First-principles data

Formula, Symmetry, System, Theory, Remark, Result
bare amorphous InGaZnO4, -, "F atom (bonded to Mo, and to Zn of the surface) of intact adsorbed MoF6, coverage 0.86 per nm²", PBEsol ΔSCF on r²SCAN+rVV10 geometries, "not checked against measurements; one small patch, and a learned potential made the glass; partly dissociated, with a bond stretched by over 18%; a bond of the surface opens", core-level F 1s binding-energy shift (relative to F bonded to Mo in gaseous MoF6) -2.32 eV
"clean (010)-oriented NiSi surface (Pnma convention, b shorter than a and c)", -, "C atom (bonded to H and 2 C; one of 4 alike) of intact adsorbed benzotriazole, surface coverage 0.89 nm⁻²", RPBE ΔSCF on r²SCAN+rVV10 geometries, "not checked against measurements; the thin slab distorts; the surface is metastable, as it has a lower form", "core-level C 1s binding-energy shift (relative to C bonded to H and 2 C in gaseous benzotriazole, 1.38 and 1.41 Å from its heavy neighbours, after adding the adsorbate-free surface's work function) -1.35 eV"
amorphous indium gallium zinc oxide with an atomic ratio of In:Ga:Zn = 10:1:1, -, "O vacancy (charge +1; the missing O was bonded to 2 In and 1 Ga; nearest metals Ga at 2.0 Å, In at 2.3 Å, In at 2.7 Å, Zn at 3.6 Å and Ga at 3.8 Å)", LAK on r²SCAN geometries, not checked against measurements; a learned potential made the glass; this form is never the stable one in HSE06, "standard deviation of the whole ESR pattern from In, Ga and H hyperfine splittings 82.2 mT; standard deviation of the whole ESR pattern from In, Ga and H hyperfine splittings (without the nucleus that adds most) 41.1 mT; participation ratio of the spin (as a share of a cell of about 180 atoms) 0.041"
Ti2N, P42/mnm, "Ag substitutional on N, element-rich limits at μ_i = μ_i(pure element) or where a vacancy formation energy reaches zero, other compounds neglected", RPBE on r²SCAN geometries, not checked against measurements, "solution energy (Ti-rich, Ag from bulk Ag) 4.79 eV; solution energy (N-rich, Ag from bulk Ag) 8.34 eV"